Computed values

Calculations on ThFe2Ge2 [#139] with r2SCAN meta-GGA yield a largest atomic moment of 2.62 μB, a magnetisation of 0.00 T, a size of the spin polarisation at Fermi level of 0.00 % and a lead of parallel spins over the best other order of -11 meV per magnetic atom.
With r²SCAN+rVV10, we obtain for In2GaAs3 [#119] a shear modulus of 33 GPa and a Young's modulus of 85 GPa.
With r²SCAN+rVV10, we obtain for the Na3Cd2In9(012) surface [#71] a surface energy of 0.65 J/m².
Calculations on the Ag2InBS4(102) surface [#82] with r2SCAN meta-GGA yield a surface energy of 0.41 J/m².
With HSE06 hybrid DFT, we obtain for strontium germanate [#221] a formation energy of -2.27 eV per atom.
With r²SCAN+rVV10, we obtain for Hf4PdC3 [R-3m] a formation energy of -0.97 eV per atom.
With Boltzmann equation in r²SCAN+rVV10, we obtain for Ga4GeAs2Te [#121] a share of the lattice thermal conductivity that is tunnelling between modes at 300 K by the Boltzmann equation in r2SCAN of 0.80 %, a ratio of the best direction's lattice thermal conductivity to the worst's at 300 K by the Boltzmann equation in r2SCAN of 1.14, a lattice thermal conductivity in its worst direction at 300 K by the Boltzmann equation in r2SCAN of 15.24 W/(m K), a mean width of the phonons, as a share of their frequency, at 300 K by the Boltzmann equation in r2SCAN of 0.69 % and a mean lattice thermal conductivity in r2SCAN with dispersion forces at 300 K of 16.68 W/(m K).
Calculations on tetragonal tantalum oxyphosphate with r²SCAN, of the electrons alone, at long wavelengths yield a birefringence of 0.053 and a refractive index of 1.928.
With r2SCAN meta-GGA, we obtain for double perovskite Sr2TmRuO6 a density of 6.70 g/cm³ and an energy above competing phases of -40 meV/atom.
Calculations on the Sc3NbP2(021) surface [#26] with r2SCAN meta-GGA yield a surface energy of 1.51 J/m².
Calculations on In2Ga4O9 [#165] with Boltzmann equation in r²SCAN yield a share of the lattice thermal conductivity that is tunnelling between modes at 300 K by the Boltzmann equation in r2SCAN of 9.97 % and a mean width of the phonons, as a share of their frequency, at 300 K by the Boltzmann equation in r2SCAN of 2.33 %.
With r²SCANh, we obtain for Sr5Ta2O10 [#4] a static dielectric constant of 15.9.